Computed values

aqueous conversion of [Al(H3SiO4)2(H2O)4]⁺ (octahedral, singlet, ligand bound by 2 O, protonated at O ×6) to [Al(H3SiO4)2(H2O)3]⁺ (trigonal bipyramidal, singlet, ligand bound by 2 O, protonated at O ×6), balanced by liquid water; ligand, in any protonation state: silicate; r2SCAN-D4/SMD//B3LYP-D4 with no outer waters (remark: not checked against measurements); standard ΔG at 25 °C: 9.2 kJ/mol
an O vacancy holding one H in amorphous InGaZnO4 of low density (5.24 g/cm³), charge +1, with H bonded to Ga at 1.67 Å, Zn at 1.89 Å, and 2.70 Å from the nearest O; r2SCAN (remark: a learned potential made the glass; this method's wavenumbers just missed their lab check); top harmonic frequency among the H vibrations: 1492 cm^-1; net Bader charge of H: -0.47 e
Si(100) slab with HBr uptake of 1.7 molecules per square nanometre, built from the bare p(2×2) surface with buckled dimers, in-plane supercell area: 1.18 nm2; r2SCAN+rVV10; mean atoms-in-molecules (AIM) charge by Bader partitioning for added H with Si coordination number 1: -0.65 e; d(H-Si), mean for added H bonded to 1 Si: 1.489 Å
rutile SnO2, W(Sn), lowest-energy structure taken separately for each charge; HSE06 (remark: not checked against measurements); trace of the relaxation volume tensor for q = +1, E_F at the VBM: -3.9 Å³; relaxation volume at charge +1, Fermi level at the bottom of the conduction band: 4.9 Å³
reaction of adsorbed NH2 with adsorbed O to form adsorbed NH and adsorbed OH on the Si-terminated (111) facet of NiSi2; RPBE//rev-vdW-DF2 (remark: not checked against measurements); Δ_rE for separately adsorbed species: 0.26 eV
reaction TiCpCl3* → TiCl3* + (Cp)* on Si-terminated C54-TiSi2(111); optB88-vdW//rev-vdW-DF2 (remark: this method puts whole depositions too far uphill; the surface itself rearranges); Δ_rE for separately adsorbed species: 0.07 eV
the aqueous oxidation of the Si-H bond of SiH(SiH3)2-H (a cluster model of silicon) by ClO⁻, 3 further explicit waters, etchant at 1 mol/L, multistep oxidation; ωB97M-V/SMD//B3LYP-D4 (remark: this method missed its lab check); electronic energy of the reactant complex relative to the isolated reactants: -28.4 kJ/mol; electronic energy change from the separated reactants to the first transition state (forming the Si-O bond): -18.4 kJ/mol; electronic energy of the intermediate adduct with respect to the isolated reactants: -19.8 kJ/mol; electronic energy of the second transition state relative to the separated reactants (H-O forms, Si-H breaks and O-Cl breaks): 43.0 kJ/mol; electronic energy of the post-reaction complex with respect to the separated reactants: -434.2 kJ/mol
W3Ni2N (P4132), r2SCAN structure; r2SCAN + Boltzmann transport with a constant mean free path (remark: not checked against measurements); transverse orbital magnetoresistance Δρ/ρ at Bλ = 100 T nm (averaged over three axes): 2.3 %; transverse orbital magnetoresistance Δρ/ρ at Bλ = 1000 T nm (averaged over three axes): 66 %; orbital Δρ/ρ (B ∥ I, three-axis average, Bℓ = 100 T nm): 1.7 %; orbital Δρ/ρ (B ∥ I, three-axis average, Bℓ = 1000 T nm): 25 %
amorphous In-Ga-Zn oxide (In:Ga:Zn = 2:1:1), In atom (bonded to 5 O; 2.66 Å from the defect) at interstitial H (charge -1; as a hydroxyl; nearest metals In at 2.5 Å, In at 2.7 Å, Zn at 2.7 Å, In at 2.8 Å and Ga at 3.0 Å); HSE06 on r2SCAN geometries (remark: such values missed their lab check, which had only other elements; a learned potential made the glass; metals trap two of the electrons, and in HSE06 such forms are almost never as stable as charge +1; includes a lasting rearrangement of the glass; the sign means little, as η is near 1); indium-115 quadrupolar coupling C_Q: 200 MHz
bond scission in SiIN(CH3)2* yielding SiN(CH3)2* + I* on hexagonal MoSi2(10-11) terminated by Si atoms; rev-vdW-DF2 (remark: not checked against measurements; the surface itself rearranges); Δ_rE for separately adsorbed species: -0.42 eV
Au5 cluster on W(110), before reaction with the surface; RPBE (remark: the same calculation in r2SCAN+rVV10 missed its lab check); energy of the heaped or upright form less the flat-lying form: 0.55 eV
fluorine-doped silicate glass (SiOF) with 7 at% F (Si36F8O68 supercell), reaction Si-F + HCl → Si-Cl + HF of one molecule with one Si-F bond, single 1.58 Å bond chosen as typical, d(Si–F) = 1.58 Å and d(Si–O) = 1.60, 1.60, 1.63 Å at the attacked Si, leaving F coordinated to 1 Si; rev-vdW-DF2 on r2SCAN+rVV10 geometries (remark: barely checked against measurements; the glass is a bond-switching model; probably about 0.2 eV too low, to judge by coupled cluster on molecules); ΔE‡ (relative to the separated gas molecule and glass): 1.50 eV; energy barrier relative to the most stable pre-reaction complex at the bond: 1.69 eV